1. ordered Ta0.2Nb0.8N [C2/m, monoclinic], pressurized to 5 GPa: r²SCAN a-axis length 10.36 Å, b 3.051 Å, c-axis length 7.717 Å, density ρ 9.695 g/cm^3, average nearest-neighbour interatomic distance 2.155 Å, d_min(Nb–first shell) 2.167 Å
2. TiTa4NbC6 [Cm, monoclinic], under uniaxial strain of -1.5% in the [010] direction: GGA-PBE a-axis length 10.50 Å, b 3.104 Å, c-axis length 8.922 Å, density ρ 11.82 g/cm^3, average nearest-neighbour interatomic distance 2.204 Å, d_min(C–first shell) 2.188 Å